crystal  system  theory  remark  segregation energy from layer 6 to the adatom position, negative if favored [eV]  layer-6-to-top-layer segregation energy at an adatom-bearing site, negative if favourable [eV]  energy of segregation from the sixth to the first (top) atomic layer at a threefold site, negative when favourable [eV]  total-energy difference E_2nd layer − E_6th layer [eV]  subsurface segregation energy from layer 6 to layer 3, negative if favored [eV]
clean adatom-covered Ge(111)-(2×2) surface  neutral Pb atom on Ge's site, surface cell area 1.66 nm²  RPBE//r²SCAN+rVV10  r2SCAN+rVV10 missed its lab check  -1.39  -0.60  -0.89  -0.44  -0.21